Computed values

Within PBEsol, V2ZnB3 (Cmcm) is found to have a formation enthalpy of -0.64 eV/atom.

Y2FeS4 (Pbam) was studied in r²SCAN+rVV10, where its formation enthalpy equals -1.79 eV/atom.

AlTaWO7 (P21/c) was studied in r²SCAN+rVV10, where its magnetic moment per atom equals 0.00 μB per atom.

MgCN2 (Cmcm) was studied in r²SCAN+rVV10, where its theoretical density equals 2.00 g cm⁻³ and its cohesive energy per atom equals 5.48 eV/atom.